{"compound": "trigonal CuP2Se6Y", "space_group": "P-31c, #163", "method": "r2SCAN+D3(BJ)", "volumetric mass density [g/cm^3]": 4.686, "mean nearest-neighbor separation [angstrom]": 2.308, "unit cell dimension a [angstrom]": 6.462, "lattice constant c [angstrom]": 13.49, "average distance from the Y site to its 6 nearest neighbors [angstrom]": 2.864}
{"compound": "hexagonal lanthanum oxide La3O", "space_group": "P6322, #182", "method": "r2SCAN", "single-crystal elastic constant C33 [GPa]": 72.73, "single-crystal elastic constant C44 [GPa]": 16.28, "Poisson's ratio (Hill)": 0.338, "aggregate compressional wave velocity V_P [km/s]": 3.312, "aggregate shear-wave velocity V_S [km/s]": 1.640, "θ_D from elastic constants [K]": 180.7}